Calculated properties

Mn2WGe (P4/mmm, No. 123), under biaxial strain of +2.25% in the (001) plane, other dimensions fixed by WC -> D(E) averaged from about 0.2 eV below to about 0.2 eV above EF 0.472 states/eV per atom, average vF 3.186 10⁵ m/s
C7H10O5 (P2_1, No. 4) by PET-OMAD-S+D3(BJ) (machine-learned potential) -> min. optical phonon freq. at Γ (imag. as negative) 45.18 cm^-1
Nb2ZrCaO8 (I-4m2, No. 119), shear strain of +4.5% between the [110] and [001] directions by HSE06 hybrid DFT -> theoretical band gap 4.87 eV
AlMnSb2O8 (Cmmm), on the lattice of CrMnSb2O8 by r2SCAN meta-GGA -> avg. NN distance rNN 1.961 angstrom, average Al-site bond length (6 nearest neighbors) 1.957 angstrom
SnAu3Pt4 (I4/mmm, No. 139) by r2SCAN+rVV10 -> theoretical band gap 0.00 eV
Y2HfTaZn12 (P-6m2) by DFT (PBEsol) -> formation energy per atom -0.19 eV per atom
Ba5Ga5Sn (P-6m2) by r2SCAN+D3(BJ) -> D(E) averaged from about 0.4 eV below to about 0.4 eV above EF 0.350 states/eV per atom
BeCN2 (I-42d, No. 122) by evGW0@PBEsol -> theoretical Eg (direct) 7.135 eV
SrTaB4 (P6/mmm) by MACE-MPA-0 (machine-learned potential) -> G_Hill 153.8 GPa, E_VRH 360.4 GPa, elastic modulus C11 390.6 GPa, elastic modulus C12 71.11 GPa, elastic modulus C13 85.58 GPa, elastic modulus C33 380.4 GPa
Ir3Al (I4/mcm) by rMS-RPBEl -> D(E) averaged from about 0.4 eV below to about 0.4 eV above EF 0.779 states/eV per atom
PbCs2F2I4 (I4/mmm, No. 139) by DFT-LDA (remark: doubtful) -> hole effective mass (harmonic mean over directions) 0.831 m₀
Al4NiRhRu2 (P4mm, No. 99) by HSE06 hybrid DFT -> formation energy per atom -0.98 eV per atom
Cu2NiCo (P-6m2, No. 187) by PBEsol+DMFT -> maximum long-time d-shell magnetic moment in the paramagnetic phase 1.008 μ_B, maximum instantaneous local moment of a d shell 1.646 μ_B, mass enhancement factor 2.603
Al4Ti5 (P6_3/mcm, No. 193), lattice parameters set to Zr5Al4 values by r2SCAN+D3(BJ)-ATM -> theoretical band gap 0.00 eV
C42H24N16Se2 (P-1, No. 2) by DFT-LDA -> V/N 10.2 Å³ per atom
SrHOI (C2/m, No. 12), lattice parameters set to SrHOBr values by SevenNet-l3i5 (machine-learned potential) -> G_Hill 5.20 GPa, E_VRH 14.92 GPa, Voigt-Reuss-Hill Poisson ratio ν_VRH 0.435, longitudinal wave speed cL in a polycrystal 3.179 km s⁻¹, polycrystalline transverse sound velocity 1.080 km s⁻¹, Debye temperature from elastic constants 131.4 K
Ag2Te2Se (C2/m) by r2SCAN meta-GGA -> V/N 26.3 Å³ per atom
Al2Co3 (P4/mmm, No. 123) by r2SCAN meta-GGA -> D(E) averaged from about 0.2 eV below to about 0.2 eV above EF 0.497 states/eV per atom, highest spin moment of any atom 2.099 μ_B
ZnTaVO6 (Cm) by DFT (PBEsol) -> formation energy per atom -2.34 eV per atom
GaMgSiN3 (Cc, No. 9), biaxially strained by +2% in the (001) plane by PBE0 -> theoretical band gap 5.38 eV
NiZrSi3 (Cmmm, No. 65), under 3 GPa by r2SCAN meta-GGA -> V/N 14.7 Å³ per atom
V4GaIn3O16 (C2, No. 5) by PET-OMat-S (machine-learned potential) -> V/N 11.2 Å³ per atom
Al2NP (R3m, No. 160), under 8 GPa by SCAN -> V/N 14.1 Å³ per atom
CO2 (P4_2/mnm, No. 136) by evGW0@r2SCAN -> theoretical Eg (direct) 11.57 eV